According to r2SCAN+SOC, Ca2BiBr (R-3m) (+2% uniaxial strain along [0001]) has an E(ε) − E(0) of 1.176 meV per atom and a uniaxial normal stress (compression negative) of 0.579 GPa.